crystal; symmetry; case; functional; remark; result
amorphous ternary oxide containing indium and gallium in a mole ratio of 1 to 1; -; "O atom (bonded to 1 In and 2 Ga; 3.14 Å from the defect) at an O vacancy (charge +2; the missing O was bonded to 2 In and 1 Ga; nearest metals In at 2.1 Å, In at 2.7 Å, Ga at 3.0 Å, Ga at 3.1 Å and Ga at 3.2 Å)"; HSE06 on r2SCAN geometries; "such values missed their lab check; a learned potential made the glass; includes a lasting rearrangement of the glass"; ¹⁷O C_Q -5.19 MHz
monoclinic HfZrO4; Pc, monoclinic; pair made of an O vacancy and F substituting for O, polar orthorhombic phase, Hf and Zr in alternate (001) planes, charge 0, spin 1/2, on the O site with 2 Hf and 1 Zr at a mean 2.11 Å and the O site with 2 Hf and 2 Zr at a mean 2.19 Å, about C1 symmetry, nucleus: Zr with 7 O at 2.03 to 2.30 Å, 3.56 Å from the atom with the most spin; PBEsol on HSE06 geometries; not checked against measurements; ⁹¹Zr quadrupole coupling constant CQ 23.6 MHz
transfer of one chlorine atom from adsorbed Mo(NH)Cl4 to the Mo/N-terminated β-Mo2N(001) surface to leave adsorbed Mo(NH)Cl3; -; -; harmonic transition-state theory on optB88-vdW//rev-vdW-DF2; the same calculation in rev-vdW-DF2 missed its lab check on barriers; "lg(k_fwd/s⁻¹) at 200 °C 11.0; lg(k_fwd/s⁻¹) at 300 °C 11.3; lg(k_fwd/s⁻¹) at 400 °C 11.6"
the gas-phase dissociation Co(EtCp)H⁺ (rearranged) → CoH⁺ + EtCp; -; -; ωB97M-V//ωB97X-D3(BJ); not checked against measurements; fragmentation energy at 0 K 4.00 eV